Simulation summary

| Compound | Space group | Theory | Mean plasma frequency [eV] |
|---|---|---|---|
| La3Ir2HgC2 | Pmmm | r2SCAN+rVV10, from the Fermi surface | 4.38 |
| ScAuSi | P63mc | r2SCAN, from the Fermi surface | 1.21 |
| Mn3CuAu | P4/nmm | r2SCAN, from the Fermi surface | 4.20 |
| NaTh2S6 | Pmm2 | r2SCAN+rVV10, from the Fermi surface | 2.70 |
| Lu4ReTe2 | P4/mmm | r2SCAN+rVV10, from the Fermi surface | 2.86 |
| Sc5Ru3 | P63/mcm | r2SCAN+rVV10, from the Fermi surface | 2.62 |
| RaBa3N | Cmcm | r2SCAN, from the Fermi surface | 1.76 |
| SrPdP | P213 | r2SCAN, from the Fermi surface | 1.20 |
| B2 ScCd | Pm-3m | r2SCAN, from the Fermi surface | 4.41 |
| NaCu4S3 | Cmcm | PBE, from the Fermi surface | 2.17 |
| TcRu3Ge4 | P21 | r2SCAN, from the Fermi surface | 1.79 |
| Nb2C | P-3m1 | r2SCAN+rVV10, from the Fermi surface | 3.11 |
| BaSr2Ge2N2 | P21/m | r2SCAN+rVV10, from the Fermi surface | 2.15 |
| ZrGa | I41/amd | r2SCAN, from the Fermi surface | 3.25 |
| Ti6C3O4 | R-3m | r2SCAN+rVV10, from the Fermi surface | 3.75 |
| HfTiSn | P63/mmc | r2SCAN, from the Fermi surface | 1.20 |